First-principles data

crystal & system & method & remark & longitudinal sound speed along c at open circuit [km/s] \\
\hline
Ca and Si co-doped wurtzite AlN (16.7% and 16.7% of cation sites, respectively) & film orientation (0001), -2% biaxial strain, Al32Ca8Si8N48 simulation cell, one quasi-random structure & DFT-PBEsol & not checked against measurements & 9.79 \\
wurtzite AlN with 4.17% B on the cation sublattice & film orientation (0001), +3% biaxial strain, Al46B2N48 simulation cell, one quasi-random structure & DFT (LDA) & not checked against measurements & 10.32 \\
wurtzite Ga0.75Sc0.25N with 50% Al on the cation sublattice & fully relaxed Al24Sc12Ga12N48 supercell, one special quasi-random structure & r²SCAN+rVV10 & not checked against measurements & 8.52 \\
Zn and Nb co-doped wurtzite GaN (33.3% and 16.7% of cation sites, respectively) & fully relaxed Ga24Zn16Nb8N48 supercell, one special quasi-random structure & DFT-r2SCAN & not checked against measurements & 6.66 \\
GaN in the wurtzite structure with 2.08% of its cations and 2.08% of its nitrogen atoms removed to form compensating vacancies & fully relaxed Ga47N47 supercell & DFT-HSE06 & not checked against measurements & 7.88 \\
wurtzite GaN with 33.3% La on the cation sublattice & film orientation (0001), +3% biaxial strain, Ga32La16N48 simulation cell, one quasi-random structure & DFT-PBEsol & not checked against measurements & 5.71 \\
Zn and V co-doped wurtzite AlN (25% and 12.5% of cation sites, respectively) & fully relaxed Al30Zn12V6N48 supercell, one special quasi-random structure & DFT-HSE06 & - & 8.77 \\
wurtzite GaN with 33.3% Gd on the cation sublattice & film orientation (0001), -1% biaxial strain, Ga32Gd16N48 simulation cell, one quasi-random structure & DFT (LDA) & not checked against measurements & 5.89 \\
wurtzite AlN with 33.3% In on the cation sublattice & film orientation (0001), +3% biaxial strain, Al32In16N48 simulation cell, one quasi-random structure & r²SCAN+rVV10 & not checked against measurements & 7.96 \\
wurtzite AlN with 41.7% Sc on the cation sublattice, the Sc atoms filling neighboring basal planes in turn & fully relaxed Al28Sc20N48 supercell & DFT (LDA) & - & 8.64 \\
Na and Al co-doped wurtzite ZnO (4.17% and 4.17% of cation sites, respectively) & fully relaxed Zn44Na2Al2O48 supercell, one special quasi-random structure & r²SCAN+rVV10 & not checked against measurements & 6.50 \\
wurtzite AlN with Be on 4.17% of the cation sites and Hf on 4.17% of the cation sites & stress-free, one quasi-random Al44Be2Hf2N48 cell & DFT-HSE06 & - & 10.16 \\
wurtzite Al0.75Sc0.25N with O on 6.25% of the anion sites and compensating vacancies on 2.08% of the cation sites & (0001) film at 0% biaxial strain, one quasi-random Al35Sc12N45O3 cell & DFT-PBEsol & not checked against measurements & 9.01 \\
wurtzite Al0.83Sc0.17N with 2.08% Lu on the cation sublattice & fully relaxed Al39Sc8LuN48 supercell, one special quasi-random structure & DFT (LDA) & - & 9.25 \\
wurtzite Zn0.67Mg0.33O with Sr on 8.33% of the cation sites & stress-free, one quasi-random Zn28Mg16Sr4O48 cell & DFT-HSE06 & not checked against measurements & 6.49 \\
wurtzite Ga0.75Sc0.25N with 4.17% In on the cation sublattice & fully relaxed Ga34Sc12In2N48 supercell, one special quasi-random structure & DFT-PBEsol & not checked against measurements & 7.05 \\
wurtzite Al0.75Sc0.25N with Ca on 2.08% of the cation sites and Zr on 2.08% of the cation sites & stress-free, one quasi-random Al34Sc12ZrCaN48 cell & r²SCAN+rVV10 & - & 9.16 \\
Mg and Ta co-doped wurtzite AlN (25% and 12.5% of cation sites, respectively) & film orientation (0001), +3% biaxial strain, Al30Mg12Ta6N48 simulation cell, one quasi-random structure & r²SCAN+rVV10 & not checked against measurements & 7.29 \\
Zn and Ti co-doped wurtzite Al0.67Sc0.33N (8.33% and 8.33% of cation sites, respectively) & fully relaxed Al24Sc16Ti4Zn4N48 supercell, one special quasi-random structure & DFT (LDA) & - & 7.64 \\
wurtzite AlN with Lu on 16.7% of the cation sites & (0001) film at +3% biaxial strain, one quasi-random Al40Lu8N48 cell & DFT (LDA) & not checked against measurements & 7.66 \\
wurtzite ZnO with 50% Mg on the cation sublattice & film orientation (0001), +3% biaxial strain, Zn24Mg24O48 simulation cell, one quasi-random structure & DFT (LDA) & not checked against measurements & 6.12 \\
Al0.83Sc0.17N in the wurtzite structure with 4.17% of its cations and 4.17% of its nitrogen atoms removed to form compensating vacancies & fully relaxed Al38Sc8N46 supercell, one special quasi-random structure & DFT-r2SCAN & - & 8.94 \\
wurtzite Ga0.75Sc0.25N with Al on 16.7% of the cation sites & stress-free, one quasi-random Ga28Sc12Al8N48 cell & DFT-PBEsol & not checked against measurements & 7.45 \\
Mg and Zr co-doped wurtzite AlN (16.7% and 16.7% of cation sites, respectively) & film orientation (0001), -2% biaxial strain, Al32Mg8Zr8N48 simulation cell, one quasi-random structure & DFT (LDA) & not checked against measurements & 8.90 \\